Calculated properties

AgCuZrS3 (Pnma)
functional: r2SCAN shifted to the HSE06 gap
calculated excess of the optical onset over the energy gap: 0.32 eV
E$_{onset}$ (direct absorption, α = 10/μm): 2.35 eV
direct contribution to the absorption coefficient at 589 nm: 6.6 per μm
ideal solar cell efficiency for a 0.5 μm thick absorber with direct absorption only: 24.6 %

orthorhombic SnSe (tin monoselenide) (Fmm2)
functional: r2SCAN+rVV10
ε$_{2}$ at 0.5 eV excluding the intraband (Drude) term: 0.00
ε$_{2}$ at 0.75 eV excluding the intraband (Drude) term: 0.16
ε$_{2}$ at 1 eV excluding the intraband (Drude) term: 8.8
ε$_{2}$ at 1.25 eV excluding the intraband (Drude) term: 8.2
ε$_{2}$ at 1.5 eV excluding the intraband (Drude) term: 10
ε$_{2}$ at 2 eV excluding the intraband (Drude) term: 26

tetragonal Rh$_{2}$ZrAl (I4/mmm)
functional: DFT-r2SCAN
avg. Bader charge (Rh): -1.57 e
avg. Bader charge (Zr): 1.70 e
avg. Bader charge (Al): 1.44 e

monoclinic Sr$_{2}$Mg$_{2}$Cu (C2/c)
functional: DFT-r2SCAN
heat of formation: 0.01 eV/atom

hexagonal FrAcO$_{2}$ (P6$_{3}$/mmc)
functional: r2SCAN with spin–orbit coupling
energy separation of the spin-split valence bands: 0.00 meV
valence-band spin-splitting coefficient α: 0.00 eV Å
conduction-electron spin splitting: 0.00 meV
coefficient α of the linear-in-k spin splitting in the conduction band: 0.00 eV Å

ReNCl4 (I4)
functional: r2SCAN+rVV10
NN Re–N separation: 1.67 Å
NN Re–Cl separation: 2.29 Å

Pb2PaVO6 (P21/c)
functional: DFT-r2SCAN
calculated bandgap: 0.76 eV

Sr2MgZn2Sn2(PO4)4 (P1)
functional: DFT-r2SCAN
NN P–O separation: 1.51 Å
NN Mg–O separation: 1.92 Å
NN Zn–O separation: 1.99 Å
NN Sn–O separation: 2.10 Å
NN Sr–O separation: 2.43 Å